DFT results

Calculations on the (010) surface of As1 In4 P3 [Cm] (4.2 Å film) with r2SCAN meta-GGA yield a surface energy σ of 0.5 J m-2.
Calculations on the (110) surface of N2 Ti1 Zr1 [P4/mmm] (4.4 Å film) with GGA-PBEsol yield a surface energy σ of 1.6 J m-2.
Calculations on the (110) surface of Fe3 Sn1 [Fm-3m] (4.2 Å film) with SevenNet-0 (machine-learned potential) yield a surface energy σ of 1.1 J m-2.
Calculations on the (110) surface of alpha-aluminum (4.3 Å film) with GGA-PBE (remark: doubtful: it includes the strain energy of another functional's geometry) yield a surface energy σ of 1.0 J m-2. In experiments on Al (Fm-3m), the mean surface energy is 1.08 J/m² (at the melting point).
Calculations on the (11-20) surface of LiNbO3-type zinc metagermanate (5.1 Å film) with GGA-PBE yield a surface energy σ of 0.9 J m-2.
With r2SCAN meta-GGA, we obtain for the (100) surface of TiVGe2Si2 [C2] (8.3 Å film) (remark: doubtful: it includes the strain energy of another functional's geometry) a surface energy σ of 1.6 J m-2.
Calculations on the (100) surface of Se3 Te2 Zn5 [Imm2] (4.1 Å film) with GGA-PBEsol yield a surface energy σ of 0.3 J m-2.
With PET-OMat-S (machine-learned potential), we obtain for the (11-20) surface of C2 Nb1 Ta1 [R-3m] (4.7 Å film) a surface energy σ of 3.0 J m-2.
With PW91, we obtain for the (110) surface of niobium phosphide (NbP) [I4_1md] (7.1 Å film) (remark: doubtful: it includes the strain energy of another functional's geometry) a surface energy σ of 2.2 J m-2.
With GGA-PBEsol, we obtain for the (010) surface of Mg1 O2 Zn1 [C2/m] (7.5 Å film) a surface energy σ of 2.0 J m-2.
With vdW-DF-cx, we obtain for the (10-10) surface of magnesium telluride (MgTe) [P6_3mc] (12.0 Å film) (remark: doubtful: it includes the strain energy of another functional's geometry) a surface energy σ of 0.5 J m-2.
With PET-OMat-S (machine-learned potential), we obtain for the (11-20) surface of Al1 As3 Ga2 [P3m1] (6.0 Å film) a surface energy σ of 0.6 J m-2.
With optB88-vdW, we obtain for the (100) surface of orthorhombic zinc germanium nitride [Pna2_1] (13.8 Å film) (remark: doubtful: it includes the strain energy of another functional's geometry) a surface energy σ of 1.8 J m-2.
Calculations on the (111) surface of Zr3Al [Pm-3m] (10.1 Å film) with EAM (force field) yield a surface energy σ of 1.2 J m-2.
With EAM (force field), we obtain for the (11-20) surface of Cu1 Ni1 [P-6m2] (3.7 Å film) a surface energy σ of 2.9 J m-2.
Calculations on the (110) surface of FeCu [P4/mmm] (8.7 Å film) with EAM (force field) yield a surface energy σ of 1.5 J m-2.
Calculations on the (100) surface of Al3 N2 P1 [Imm2] (10.0 Å film) with MACE-MPA-0+D3(BJ) (machine-learned potential) yield a surface energy σ of 1.6 J m-2.
Calculations on the (100) surface of NaZnSb [P4/nmm] (8.9 Å film) with GGA-PBE yield a surface energy σ of 0.3 J m-2.
With EAM (force field), we obtain for the (111) surface of L12 MgAg3 (9.4 Å film) a surface energy σ of 0.7 J m-2.
With SevenNet-l3i5 (machine-learned potential), we obtain for the (010) surface of Li1 N3 Na2 O6 [Imm2] (15.4 Å film) a surface energy σ of 0.2 J m-2.
Calculations on the (001) surface of rubidium fluorosulfite (RbSO2F) [P2_1/m] (6.8 Å film) with PBE+D3(BJ) (remark: doubtful: it includes the strain energy of another functional's geometry) yield a surface energy σ of 0.2 J m-2.
With GGA-PBE, we obtain for the (11-20) surface of C1 In2 S1 [R3m] (3.8 Å film) a surface energy σ of 0.6 J m-2.
Calculations on the (010) surface of Al3PAsSb [Cm] (6.1 Å film) with DFT-LDA (remark: doubtful: it includes the strain energy of another functional's geometry) yield a surface energy σ of 0.9 J m-2.
Calculations on the (100) surface of Cd2 Hg1 S1 Se2 [Imm2] (8.5 Å film) with PET-OMAD-S (machine-learned potential) yield a surface energy σ of 0.3 J m-2.
With GGA-PBE, we obtain for the (11-20) surface of Bi2 Pb1 Sn1 [P3m1] (10.1 Å film) a surface energy σ of 0.3 J m-2.
With PBEsol+D3, we obtain for the (110) surface of CaC2-I [I4/mmm] (8.1 Å film) (remark: doubtful: it includes the strain energy of another functional's geometry) a surface energy σ of 0.6 J m-2.
With GGA-PBE, we obtain for the (110) surface of Pt1 Si1 Zr1 [F-43m] (4.3 Å film) a surface energy σ of 1.9 J m-2.
With MACE-MPA-0+D3(BJ) (machine-learned potential), we obtain for the (11-20) surface of Ga1 In1 N2 [R3m] (6.8 Å film) a surface energy σ of 1.5 J m-2.
Calculations on the (11-20) surface of Br2 P1 Rb1 Ti1 [P-6m2] (4.2 Å film) with PET-OMat-S (machine-learned potential) yield a surface energy σ of 0.1 J m-2.
Calculations on the (010) surface of Mg1 O2 Sn1 [P2_1/m] (7.0 Å film) with GGA-PBEsol yield a surface energy σ of 0.8 J m-2.
Calculations on the (110) surface of Ba2 Te3 [I4_1md] (9.4 Å film) with optB88-vdW (remark: doubtful: it includes the strain energy of another functional's geometry) yield a surface energy σ of 0.5 J m-2.
Calculations on the (111) surface of fluorite-type nickel disilicide (12.4 Å film) with MACE-MPA-0 (machine-learned potential) yield a surface energy σ of 1.1 J m-2.